Calculated properties

compound  space group  theory  remark  frequency of the lowest Γ-point optical mode (negative values denote imaginary frequencies) [cm⁻¹]
hexagonal RePdAs  P-62m  MACE-MPA-0 (machine-learned potential)  doubtful: it relaxed to a cell whose proportions differ from the given one's by over 8%  28.60